Calculated properties

HSE06+D3 run on trigonal La2SeS2 (P-3m1) finished: volume per atom = 27 Å^3/atom
r2SCAN+rVV10 run on tetragonal Zn2CdMgS4 (I-42m) finished: crystal density = 3.83 g/cm³, energy above the convex hull of competing phases = 32 meV/atom, cohesive energy Ec = 3.43 eV/atom
r²SCAN run on orthorhombic LaCaGe3 (Fmmm) finished: Ep,mid/Ep,max of the three principal plasma energies = 0.87, solar absorptivity of a planar surface = 55 %, visible light transmittance of a film 200 nm thick = 0.00 %, localised surface plasmon Q factor (−ε1/ε2) for 555 nm light = 0.00, optical reflectance for 555 nm light = 44 %, polarised reflectance contrast ΔR at 555 nm = 13 points
r²SCAN run on monoclinic GaAgHo (C2/m) finished: crystal density = 9.21 g/cm³, energy above the convex hull of competing phases = 32 meV/atom, DOS at EF = 0.42 per eV per atom
r²SCAN run on wurtz-stannite CdAg2GeS4 finished: enthalpy of formation = -0.4 eV/atom
r2SCAN with the gap of HSE06, with independent particles run on orthorhombic V2SrO5 (Pmmn) finished: imaginary refractive index k of the film at 248 nm = 0.26, real part of the film's complex refractive index at 248 nm = 1.92
r²SCAN run on tetragonal ScGdSi (I4/mmm) finished: largest atom-resolved magnetic moment = 7.32 μB, volume magnetization μ0M = 1.35 T, unsigned degree of spin polarisation at EF = 59 %, energy advantage of parallel spin alignment over the best alternative arrangement = 61 meV per magnetic atom
r²SCAN run on monoclinic Ga7InN8 (Cm) finished: crystal density = 6.23 g/cm³, energy above the convex hull of competing phases = 29 meV/atom, cohesive energy Ec = 4.32 eV/atom
r²SCAN run on monoclinic yttrium dititanate (Y2Ti2O7) (P2_1/c), (101) surface finished: specific surface energy = 1.1 J m-2
HSE run on trigonal Ge2As2Se5 (P-3m1) finished: minimum direct CB1–CB2 splitting near the CBM (HSE06, up to 5 eV) = 0.28 eV, average in-plane electron effective mass (HSE06) = 0.191 m_0
r²SCAN run on NbV2C2 (R-3m) finished: shear modulus μ = 132 GPa, elastic modulus (E) = 335 GPa
HSE run on SnPN3 (P21) finished: volume per atom = 14 Å^3/atom
HSE run on α-Cu2BaS2 finished: magnetic moment per atom = 0.0 Bohr magnetons per atom
r2SCAN+rVV10 run on monoclinic Bi5Sc6Te (C2/m) finished: volume per atom = 26 Å^3/atom
r²SCAN run on monoclinic SnNiCuNaO4 (P2/m) finished: crystal density = 5.85 g/cm³, energy above the convex hull of competing phases = 17 meV/atom, cohesive energy Ec = 4.47 eV/atom
r2SCAN+rVV10 run on Al2TeSe (R3m) finished: shear modulus μ = 17 GPa, elastic modulus (E) = 42 GPa
r2SCAN+U run on rhombohedral GaFeBi2O6 (R3) finished: lowest Γ-point optical vibrational wavenumber = 81 1/cm
HSE run on tetragonal AlGaSb2 (I-42d) finished: theoretical Eg (direct) = 1.48 eV
r²SCAN run on trigonal SnPbTeO6 (P-31c) finished: magnetic moment per atom = 0.0 Bohr magnetons per atom
HSE06+D3 run on rhombohedral Ho2CCl2 (R-3m) finished: volume per atom = 20 Å^3/atom
Boltzmann equation in r2SCAN run on tetragonal calcium tungstate (CaWO4) (I4_1/a) finished: coherence fraction κC/(κP + κC) at room temperature from r2SCAN BTE calculations = 12.77 %, max-to-min anisotropy ratio of the phonon thermal conductivity at room temperature from r²SCAN BTE calculations = 1.10, lattice thermal conductivity along the least conductive direction at room temperature (BTE, r2SCAN) = 2.66 W m⁻¹ K⁻¹, average phonon linewidth-to-frequency ratio at room temperature from the Boltzmann transport equation with r2SCAN = 2.76 %, average κL (r2SCAN, 300 K) = 2.83 W m⁻¹ K⁻¹ [measured: thermal conductivity = 4.6 W/(m K) (single crystal)]
r²SCAN run on hexagonal CuScGe (P-62m) finished: crystal density = 6.23 g/cm³, energy above the convex hull of competing phases = -62 meV/atom, cohesive energy Ec = 4.64 eV/atom, DOS at EF = 0.15 per eV per atom
r²SCAN run on hexagonal Ru3GdB2 (P6/mmm) finished: enthalpy of formation = -0.5 eV/atom
r²SCAN run on half-Heusler lithium zinc arsenide (F-43m) finished: enthalpy of formation = -0.6 eV/atom